First-principles data

compound & symmetry & case & method & tensile surface stress averaged over directions [N/m] \\
\hline
LaCo2Ge2 & I4/mmm, No. 139 & (101) face, half a plane of La termination above Co & r²SCAN & 0.4 \\
CeCo2Ge2 & I4/mmm & (001) surface, ending in half a plane of Ce over Ge & r²SCAN & 0.8 \\
GdP5 & P2_1/m, No. 11 & (10-1) face, 2 P termination above GdP2 & r²SCAN & 0.4 \\
stannite Cu2CoSiS4 & - & (001) face, half a plane of Cu termination above 2 S & r²SCAN & -0.4 \\
CaAuBi & F-43m & (110) surface, ending in CaAuBi over CaAuBi & r²SCAN+rVV10 & 0.9 \\
Ni7PdSi8 & P-1 & (001) surface, ending in Ni3PdSi4 over Ni4Si4 & r²SCAN & 0.1 \\
Ir3Si2 & P-3m1 & (10-10) surface, ending in half a plane of Ir over IrSi & r²SCAN & 2.1 \\
YScTe3 & P2_1/m, No. 11 & (10-2) face, Te termination above YTe, Sc and Te & r²SCAN+rVV10 & 0.4 \\